Calculated properties

Task: estimate the PBEsol result for IrPtGe2 (Pmn21) (+0.8% biaxial strain in the (001) plane).
Answer: volume 15.8 Å³/atom

Q: What does PBEsol give for Al2PN (P-4m2) (under 2 GPa pressure)?
A: The density of states at the Fermi level is 0.118 states/eV per atom.

Q: What does PBE give for TiTa5Ru6 (P2/m) ((010)-plane biaxial strain: -2%)?
A: The density of states within about 0.4 eV of the Fermi level is 0.624 states/eV per atom, the energy relative to the unstrained cell is 16.14 meV/atom and the mean in-plane stress, positive in tension is -8.440 GPa.

Task: estimate the PBEsol result for SiGe (P63mc) (-4.5% biaxial strain in the (11-20) plane) (remark: doubtful).
Answer: energy relative to the unstrained cell 47.72 meV/atom